Simulation summary

With rev-vdW-DF2, we obtain for Ru(10-11) with one Ru atom 4.4 Å below the surface replaced by Co (remark: a lower magnetic state may have been missed) a h_Co above the clean-surface top atomic plane of -4.39 Å, a Δr(Co) relative to the lattice site of 0.02 Å, a nearest-neighbor Co–Ru distance of 2.61 Å, a net charge on cobalt (Bader partitioning) of 0.07 e, a ΔM_slab of 0.0 μB and a greatest distance moved by a host atom of 0.05 Å.
Calculations on an O vacancy with added H and OH near the interface of amorphous SiO2 on monolayer MoS2 (1.8 Å into the amorphous SiO2 from interface 1) with HSE06+D3(BJ) (remark: one site in one model; a lower structure may be missing; not checked against measurements) yield a binding energy (positive if bound) relative to a free H atom and a free OH radical (charge 0 before and after) of 8.10 eV, a binding energy (positive if bound) relative to a free H atom and a free OH radical (Fermi level at mid-gap of monolayer MoS2) of 8.10 eV and a binding energy (positive if bound) relative to a free H atom and a free OH radical (Fermi level at the CBM of monolayer MoS2) of 8.10 eV.
Calculations on the (S_O + Ti_Hf) complex in baddeleyite-type hafnium dioxide (lowest-energy structure taken separately for each charge) with DD-r2SCAN (remark: not checked against measurements) yield a trace of the relaxation volume tensor for q = -1, EF at the VBM of 7.0 Å³ and a ΔV_rel (q = -1, EF = EC) of 5.8 Å³.
Calculations on the reaction La-O + NH3 → La-NH2 + H-O of one molecule with one La-O bond in La2Hf2O7 (amorphous) (for the bond with the lowest-lying transition state identified) with r2SCAN+rVV10 (remark: barely checked against measurements; a learned potential made the glass; probably about 0.2 eV too low, to judge by coupled cluster on molecules; the search is unsure in glasses with a metal) yield a transition-state energy above the molecule's lowest state beside the bond of 0.15 eV.
With LC-ωPBE-D3(BJ)/SMD//B3LYP-D4, we obtain for the aqueous oxidation of the Si-Sb bond of Si(OH)3-SbH2 (a cluster model of antimony-doped silicon) by HO2⁻ (with 3 extra water molecules treated explicitly, 1 mol L⁻¹ etchant, oxidation via a multistep mechanism) (remark: this method missed its lab check) a Gibbs free energy barrier at 25 °C (largest rise from the reactants or any preceding minimum) of 43.4 kJ/mol and a lg(k/s⁻¹) per bond from Eyring theory at 25 °C and c(etchant) = 1 mol/L of 5.2.
With PBEsol at r2SCAN's lattice, we obtain for the (N_O + Si_Hf) complex in hafnium zirconate (No. 7) (polar orthorhombic phase, Hf and Zr in alternate (001) planes, charge +3, at a 3-fold site of O, C1 symmetry, local vibrational mode: the 2nd highest of 2) (remark: its lab check passed, but had no case like this) a harmonic wavenumber ν̃ of 817 cm^-1.
Calculations on the reaction CH3* + H* → CH4(g) (recombinative desorption) at facing atoms of two dimer rows (Si-CH3 and Ge-H) on otherwise clean 2×1-reconstructed Si(001) surface (2.36 nm² surface cell) with r2SCAN+rVV10 (remark: this method missed its lab check on barriers; a bare dimer is flat rather than buckled in some state; a spin crossing wasn't calculated) yield an energy barrier of 2.58 eV.
Calculations on the (C_O + Hf_Al) complex in corundum (aluminium oxide) (charge +1, atom: C with 1 O at 1.73 Å, 3 Al at 1.97 to 2.01 Å and 1 Hf at 2.17 Å, part of the defect) with PBEsol ΔSCF on r2SCAN geometries (remark: such values missed their lab check; less sure, as charge may have moved towards the hole) yield a C 1s core-level shift with respect to C_Al in the +1 charge state of -7.74 eV.
Calculations on the reaction GeH4(g) + NH2* → NH(GeH3)* + H2(g) (exchange with a surface group; the two bonds swap partners) at a surface In atom on otherwise bare InN(10-10) (neighbouring N atom carrying H, lateral cell area 1.61 nm²) with r2SCAN+rVV10 (remark: not checked against measurements; the surface rearranged as it relaxed) yield an adsorption energy before reaction, E(adsorbed) − E(separated) of -0.45 eV, an E(separated products) − E(separated reactants) of 0.13 eV, a ΔE_rxn from the separated reactants to the adsorbed products, prior to desorption of -0.02 eV and a desorption energy of the gas-phase product of 0.15 eV.
With RPBE, we obtain for C at the fcc Au Σ5 (210)[001] symmetric tilt GB (1 solute atom per 0.76 nm²) (remark: only its sign in r2SCAN was checked against measurements) a Δ(2γ_int) per solute atom in the Rice-Wang model, solute in the as-cleaved position (negative = embrittling) of -0.30 eV.
With RPBE, we obtain for one adsorbed Re atom on an Ir(100) substrate (remark: the same calculation in r2SCAN+rVV10 missed its lab check on metal adatoms) an adsorption energy referenced to the isolated gas-phase atom (negative if bound) of -6.100 eV.
With r2SCAN+rVV10, we obtain for a bilayer of PtSSe (Se-Pt-S from the bottom) on H-MoTe2 sliding from AbA BcA to AbA CaB stacking (stacking sequence read from the bottom up, capital letters denote anions, lattice-matched by strain) (remark: not checked against measurements) a lattice parameter of 3.571 Å, a biaxial strain of the H-MoTe2 layer of 0.99 %, a biaxial lattice strain of the PtSSe layer (Se-Pt-S upward from the bottom) of -0.98 %, a magnitude of ΔV across a lone PtSSe layer on this lattice of 0.736 V, a change in the potential step ΔV = V(vacuum above) − V(vacuum below) of 134.8 mV and a switchable vertical polarization in 2D (half the absolute difference in areal dipole density between the two states) of 0.597 pC/m.
With DFT (r2SCAN), we obtain for an ordered alloy with B on 1 of 4 Al sites in aluminium nitride (No. 186) (wurtzite, neutral Al3BN4 cell (Cm), whole (0001) planes of B, shear on the (10-10) plane in the [-12-10] direction, other stresses relaxed) (remark: the cell distorts with no load, and only one orientation of that was followed; B has broken a bond, so the cell is no longer wurtzite) an interatomic distance of the most elongated Al-N neighbor pair at 0% applied shear strain of 1.863 Å, an interatomic distance of the most elongated Al-N neighbor pair at 1.4% applied shear strain of 1.865 Å, an interatomic distance of the most elongated Al-N neighbor pair at 3.5% applied shear strain of 1.869 Å, an interatomic distance of the most elongated Al-N neighbor pair at 7% applied shear strain of 1.875 Å, an interatomic distance of the most elongated Al-N neighbor pair at 10.5% applied shear strain of 1.882 Å and an interatomic distance of the most elongated Al-N neighbor pair at 14% applied shear strain of 1.889 Å.
Calculations on the (Be_C + V_C) complex in cubic diamond (carbon) (charge +1, spin 1/2, about Cs symmetry, nucleus: C with 4 C at 1.54 to 1.56 Å, 2.43 Å from the atom with the most spin, mean of 2 alike) with r2SCAN on HSE06 geometries (remark: may not be the lowest state of this charge; in a test radical the isotropic part was over 25% off the all-electron value) yield a ¹³C Fermi contact term a of 15.5 MHz and an anisotropic ¹³C HFC A_aniso (A∥ = A_iso + 2A_aniso) of 2.84 MHz.
With LAK ΔSCF on r2SCAN geometries, we obtain for a Ga atom (neighbours O at 1.83, 1.83 and 1.86 Å; H at 1.56 Å; nearest metal Ga at 3.13 Å; 1.56 Å from the defect) at an O vacancy holding one H (charge +1; as H on metal; the missing O was bonded to 2 In and 2 Ga; nearest metals Ga at 1.6 Å, In at 2.2 Å, In at 2.3 Å, Ga at 2.6 Å and Ga at 3.6 Å) in a-InGaO (In:Ga = 1:1) (remark: not checked against measurements; a learned potential made the glass; without the cell's charged background, about 0.2 eV higher per unit of positive charge) a Ga 2p core-level binding energy shift relative to the Ga average in the defect-free film of 0.03 eV.
Calculations on He trapped at a vacancy of Al in Ru2Al3 (I4/mmm) (the lowest of the inequivalent Al sites, He next to 9 Al and 5 Ru, including the vacancy's formation, He taken from He gas, removed Al referred to the pure element) with DFT (r2SCAN) (remark: not checked against measurements) yield an E_sol (no ZPE) of 4.99 eV and a dissolution energy including zero-point vibrational energy of 5.08 eV.